Simulation summary

1. Al4HfZrC5 in R3m: PET-MAD-S 1.6 (machine-learned potential) formation energy -0.56 eV per atom
2. rhombohedral MgTl2As2 in R-3m: DFT (PBE) lowest optical phonon at the zone centre (negative if imaginary) 31.36 cm⁻¹
3. monoclinic Pb6S3SeTe2 in C2/m, (100) biaxial strain, ε = +0.5%: DFT-LDA energy relative to the unstrained cell 0.490 meV/atom, mean in-plane stress, positive in tension 0.562 GPa
4. beta-Si3N4 in P6_3/m: HSE06+D3(BJ) computed smallest direct gap 5.966 eV; vs measured: Si3N4 (c (cubic), Fd-3m): band gap 4.8 eV
5. tetragonal HfWSi2 in P4/mmm: DFT (PBE) formation energy -0.18 eV per atom
6. rocksalt SrSe: r2SCAN+D3(BJ) shear modulus (Hill average) 31.02 GPa, Young's modulus (Hill average) 76.18 GPa, elastic constant C11 110.7 GPa, elastic constant C12 14.66 GPa, elastic constant C44 22.98 GPa
7. HfZr3Nb2N6 in P3m1, -0.5% biaxial strain in the (0001) plane: DFT (PBEsol) volume 11.2 Å³ per atom
8. rhombohedral ordered Cd0.75Zn0.25Se in R-3m: AM05 (remark: doubtful: it includes the strain energy of another functional's geometry) formation energy -0.42 eV per atom
9. monoclinic HfNbN2 in Cm, (001) biaxial strain, ε = -1%: r2SCAN meta-GGA lattice constant a 16.19 Å, lattice constant b 3.110 Å, lattice constant c 5.620 Å, density 11.22 g/cm³, mean distance to the nearest neighbour 2.194 Å, shortest distance from N to its first shell of neighbours 2.161 Å
10. Mn6GaGe in P4/mmm: DFT (PBE) density of states within about 0.2 eV of the Fermi level 1.159 states/eV per atom, spin polarisation near the Fermi level 29.02 %, largest spin moment on one atom 1.999 μB
11. monoclinic PtCo3Ge2Si2 in Pm, external pressure of 6 GPa: DFT-LDA computed band gap 0.00 eV
12. monoclinic GeSi2O6 in C2: r2SCAN meta-GGA electron effective mass 0.53 electron masses
13. fluorite-type NiSi2, external pressure of 8 GPa: PET-MAD-S 1.6 (machine-learned potential) (remark: without LO-TO splitting) highest zone-center phonon 359 cm⁻¹
14. SnSi7 in I-42m: DFT (PBEsol) elastic constant C33 138.1 GPa, elastic constant C44 65.57 GPa, Poisson's ratio (Hill average) 0.236, Vickers hardness (empirical estimate) 8.190 GPa, longitudinal speed of sound in a polycrystal 7.186 km/s, transverse speed of sound in a polycrystal 4.225 km/s
15. cubic Mg15Eu6Cd8C in Fm-3m: PBE+U magnetic moment 1.45 μB per atom
16. Ta2Al3 in P4/m: DFT (PBEsol) volume 16.1 Å³ per atom
17. hexagonal CdSnSe2 in P-6m2, external pressure of 3 GPa: rVV10 density of states within about 0.2 eV of the Fermi level 0.417 states/eV per atom
18. orthorhombic ordered Sc0.75In0.25N in Cmmm, (001) biaxial strain, ε = +1.2%: PET-OMat-S (machine-learned potential) volume 12.1 Å³ per atom
19. trigonal MoSSe in P-3m1: HSE06 hybrid DFT computed smallest direct gap 2.089 eV
20. hexagonal Re3V3Pt2 in P-6m2: DFT-LDA density of states within about 0.2 eV of the Fermi level 1.159 states/eV per atom
21. argutite (GeO2): HSE06@PBE computed band gap 3.43 eV; vs measured: band gap 4.68 eV (rutile)
22. LaBrCl2 in Pm, -1.5% uniaxial strain along [100]: DFT (PBEsol) volume 27.0 Å³ per atom
23. CsCl-type LiPb, ε_[110] = -2.4%, uniaxial: revPBE density of states within about 0.2 eV of the Fermi level 0.369 states/eV per atom, mean Fermi velocity 12.99 10⁵ m/s, energy relative to the unstrained cell 1.008 meV/atom, uniaxial stress, positive in tension -1.012 GPa
24. hexagonal YAlO3 in P63/mmc, -0.8% uniaxial strain along [1-100]: DFT (PBEsol) hole mass (harmonic mean over directions) 1.163 m_e, energy relative to the unstrained cell 0.442 meV/atom, uniaxial stress, positive in tension -1.431 GPa
25. monoclinic B4As3Sb in Cm, (001) biaxial strain, ε = -3%: DFT (PBEsol) energy relative to the unstrained cell 26.86 meV/atom, mean in-plane stress, positive in tension -10.17 GPa
26. orthorhombic ordered Al0.5Ga0.5P0.5As0.5 in Pmc2_1, +2.4% shear deformation between [001] and [010]: HSE06@PBE computed smallest direct gap 2.011 eV
27. trigonal In5GaN6 in P3m1, (0001) biaxial strain, ε = +1.5%: GFN1-xTB (tight binding) energy relative to the unstrained cell 3.103 meV/atom, mean in-plane stress, positive in tension 1.971 GPa
28. Ta3NbRu4 in Pmmm, at 6 GPa: DFT (PBEsol) density of states within about 0.2 eV of the Fermi level 0.828 states/eV per atom
29. ordered W0.5Mo0.5Te2, two-dimensional (2D) nanosheet, strained +2.4% along both in-plane axes: DFT (PBEsol) work function 4.61 eV
30. rhombohedral ordered CdS0.8Se0.2 in R3m, (10-10) biaxial strain, ε = -0.8%: SevenNet-l3i5 (machine-learned potential) volume 26.7 Å³ per atom
31. tetragonal CoPtPdNi in P4mm: PET-OMat-S (machine-learned potential) lowest optical phonon at the zone centre (negative if imaginary) 92.43 cm⁻¹
32. beta-Sn3N4: PBEsol+D3 (remark: without LO-TO splitting) highest zone-center phonon 769 cm⁻¹